ωB97X-D3(BJ) gives the gas-phase reaction MoCp2 + SiH3NHSiH3 → MoH(N(SiH3)2)Cp2 (second reactant: a molecular model of an imide bridge; surface modeled: silicon nitride) a reaction entropy at 298 K and 1 bar of -219.4 J/(mol K) and a zero-point contribution to the reaction enthalpy of 11.0 kJ/mol.
ωB97X-D3(BJ) predicts that the gas-phase reaction MoH₃Cl + H₂ → MoH₄ + HCl has a reaction entropy at 298 K and 1 bar of 7.5 J/(mol K) and a zero-point contribution to the reaction enthalpy of 3.6 kJ/mol.
ωB97X-D3(BJ) gives the gas-phase protolysis ReF6 + (CH3)3CNH2 → Re((CH3)3CNH)F5 + HF a reaction entropy at 298 K and 1 bar of -26.8 J/(mol K) and a zero-point contribution to the reaction enthalpy of -3.7 kJ/mol.
ωB97X-D3(BJ) predicts that the gas-phase protolysis In(CH3)2F + HF → In(CH3)F2 + CH4 has a reaction entropy at 298 K and 1 bar of -5.7 J/(mol K) and a zero-point contribution to the reaction enthalpy of 4.8 kJ/mol.
ωB97X-D3(BJ) predicts that the gas-phase reaction MoH2Cp2 + cyclo[NHSiH2NHSiH2] → MoH(NHSiH2NHSiH3)Cp2 (second reactant: a molecular model of a silazane ring of two Si; surface modeled: silicon nitride) (remark: a structure keeps a stray imaginary mode) has a reaction entropy at 298 K and 1 bar of -152.4 J/(mol K) and a zero-point contribution to the reaction enthalpy of 5.8 kJ/mol.
ωB97X-D3(BJ) predicts that the gas-phase abstraction Zn(C2H5)2 + O → Zn(C2H4)(C2H5) + OH has a reaction entropy at 298 K and 1 bar of 25.3 J/(mol K) and a zero-point contribution to the reaction enthalpy of -15.4 kJ/mol.
ωB97X-D3(BJ) gives the gas-phase oxidative addition Rh(acac) + Cl2 → Rh(acac)Cl2 (acac: acetylacetonate) (remark: a ground state's spin is unsure) a reaction entropy at 298 K and 1 bar of -151.4 J/(mol K) and a zero-point contribution to the reaction enthalpy of 5.7 kJ/mol.
ωB97X-D3(BJ) predicts that the gas-phase reaction ZrF₃I + HI → ZrF₂I₂ + HF has a reaction entropy at 298 K and 1 bar of -3.8 J/(mol K) and a zero-point contribution to the reaction enthalpy of 6.8 kJ/mol.
ωB97X-D3(BJ) gives the vapor-phase exchange reaction of Ga(C₂H₅)₃ with SiH₃N(CH₃)₂ yielding Ga(N(CH₃)₂)(C₂H₅)₂ and SiH₃CH₂CH₃ a reaction entropy at 298 K and 1 bar of -2.8 J/(mol K) and a zero-point contribution to the reaction enthalpy of 2.8 kJ/mol.
ωB97X-D3(BJ) predicts that the abstraction Nb(CH₃)₃Cl₂(g) + Cl(g) → Nb(CH₂)(CH₃)₂Cl₂(g) + HCl(g) (remark: a species has a lower, rearranged form) has a reaction entropy at 298 K and 1 bar of 35.2 J/(mol K) and a zero-point contribution to the reaction enthalpy of -16.2 kJ/mol.
ωB97X-D3(BJ) predicts that the gas-phase protolysis Ti(CH3)2Cp2 + HCl → Ti(CH3)2CpCl + CpH has a reaction entropy at 298 K and 1 bar of 62.5 J/(mol K) and a zero-point contribution to the reaction enthalpy of -0.6 kJ/mol.
ωB97X-D3(BJ) predicts that the gas-phase protolysis SiClF(CH3)2 + HF → SiClF2CH3 + CH4 has a reaction entropy at 298 K and 1 bar of -5.3 J/(mol K) and a zero-point contribution to the reaction enthalpy of 4.2 kJ/mol.